DFT results

Formula  Space group  Functional  Remark  Result
BiMg2FeO6  R3  r²SCAN  without scattering by spins  κ$_{L}$ along a at 300 K (BTE, r2SCAN) 7.80 W/m-K; b-axis lattice thermal conductivity at 300 K from the Boltzmann transport equation with r2SCAN 7.80 W/m-K; c-axis κ$_{lat}$ at 300 K from first-principles Boltzmann transport (r²SCAN) 8.38 W/m-K; direction-averaged phonon thermal conductivity of the isotopically pure crystal at 300 K from the Boltzmann transport equation with r2SCAN 8.02 W/m-K; r2SCAN-BTE phonon thermal conductivity at 300 K, maximised over all directions 8.38 W/m-K
BiMgZr  P4/nmm  r²SCAN  -  ΔH$_{f}$ -0.44 eV atom⁻¹
double perovskite Ba$_{2}$O$_{6}$ScTa  Fm-3m  Boltzmann equation in r2SCAN  -  r2SCAN BTE coherent share of κ$_{lat}$ at 300 K 4.90 %; κ$_{L}$,max/κ$_{L}$,min at 300 K (r2SCAN, BTE) 1.00; lowest directional κ$_{L}$ at 300 K (r2SCAN, phonon BTE) 7.53 W/m-K; mean relative phonon linewidth at 300 K (BTE, r2SCAN) 1.79 %; average lattice thermal conductivity at 300 K (r2SCAN) 7.53 W/m-K
Cu$_{2}$Se$_{5}$Sr$_{2}$Zr  C2/m  r²SCAN  -  compression modulus 52 GPa